DFT results

We ran r²SCAN on Be2ZnCdS4 in Pm and found that its lowest zone-center optical phonon frequency (negative if imaginary) is 64.71 cm⁻¹, its average high-frequency dielectric constant is 5.293 and its orientationally averaged refractive index in the long-wavelength limit is 2.300. We ran SevenNet-0 (machine-learned potential) on Cr7Ir in I4/mmm and found that its lowest zone-center optical phonon frequency (negative if imaginary) is 80.38 cm⁻¹. When CaCuTeF in P4/nmm (biaxial ε∥ = -1.5%, (001) plane) is calculated with PBEsol+SOC, the lowest zone-center optical phonon frequency (negative if imaginary) is 51.54 cm⁻¹. We ran GGA-PBEsol on Mg2CdZnTe4 in Cm (ε_[010] = +1.5%, uniaxial) and found that its lowest zone-center optical phonon frequency (negative if imaginary) is 33.00 cm⁻¹, its average high-frequency dielectric constant is 7.020 and its orientationally averaged refractive index in the long-wavelength limit is 2.650.